Calculations on the (21-1) surface plane of NbHfO₄ (P2₁/c, monoclinic) with PET-MAD yield an adsorption energy of whole NH3 by a learned potential, which relaxed the structures of -1.31 eV.

Calculations on the (001) surface plane of CuBaGeN (P4/nmm, tetragonal) with PET-MAD yield an adsorption energy of whole NH3 by a learned potential, which relaxed the structures of -0.42 eV.